Simulation summary

compound, symmetry, case, functional, remark, result, lab value
monoclinic Bi3SeTe5Tl3, "Cm, No. 8", -, HSE06 hybrid DFT, -, average electron effective mass 0.13 m_0, -
tetragonal AsP3Sb4Sc8, "I4/mmm, No. 139", -, HSE03, -, density of states within about 0.4 eV of the Fermi energy 0.111 states/eV per atom, -
orthorhombic Al2Ga2MgO8Zn, "Imm2, No. 44", -, HSE06 hybrid DFT, -, a 5.768 Å; length of lattice vector b 5.847 Å; cell parameter along the c axis 8.235 Å; theoretical density 4.916 g/cm³; average nearest-neighbour interatomic distance 1.934 Å; minimum distance from Mg to its nearest neighbors 1.950 Å, -
monoclinic GeO2, "C2/m, No. 12", -, r2SCAN meta-GGA, -, calculated bandgap 4.38 eV, "GeO2 (rutile, P42/mnm): band gap = 4.6 eV"
orthorhombic Ag2AsBiCs4, "Amm2, No. 38", -, r2SCAN meta-GGA, -, formation energy from the elements -0.46 eV per atom, -
orthorhombic N3Zr4, "Cmmm, No. 65", +1.2% equibiaxial strain in (001), OFR2, -, calculated bandgap 0.00 eV, -
CrIr3, Pm-3m, +1.5% uniaxial strain along [111], PBEsol+DMFT, -, largest long-lived d-shell local moment in the paramagnetic state 1.156 μ_B; instantaneous d-shell moment (maximum over sites) 2.339 μ_B; quasi-particle mass in units of the bare band mass 1.855, -
Cu3Au-type Pt3V, -, pressure: 1.5 GPa, DFT-LDA, -, calculated bandgap 0.00 eV, -
SrPbHf2O6, Pmma, Pmma order with 33% unlike pairs, HSE06+BSE, -, 589 nm reflectivity 16.37 %; refractive index at 589 nm 2.359, -
tetragonal Ge4SSeTe2, "I-4, No. 82", -, DFT (PBEsol), -, formation energy from the elements 0.09 eV per atom, -
tetragonal Se2Te, "P4_12_12, No. 92", -, HSE12, -, calculated minimum direct energy gap 1.773 eV; optical transition energy (median) 3.171 eV, -
triclinic C6H5BrN2, "P-1, No. 2", pressure: 1 GPa, HSE06+D3, -, calculated minimum direct energy gap 3.106 eV, -
orthorhombic AlCo3Mn2, "Cmmm, No. 65", uniaxially strained by -1% along [001], DFT (PBEsol), -, net magnetization 1.34 Bohr magnetons per atom, -
hexagonal AlInO7Zn4, "P6_3/mmc, No. 194", uniaxially strained by -1.6% along [1-100], DFT (PBEsol), -, volume 11.4 Å³/atom, -
tetragonal Ni3Pt4Sn, "I4/mmm, No. 139", ferromagnetic order, DFT (PBEsol), -, shear sound speed (polycrystalline) 2.191 km/s; Debye temperature from elastic constants 305.3 K, -
hexagonal C2Cr2TiV, "P6_3/mmc, No. 194", -, PET-OMat-S (machine-learned potential), without LO-TO splitting, highest-frequency Γ mode without LO–TO splitting 704 cm⁻¹, -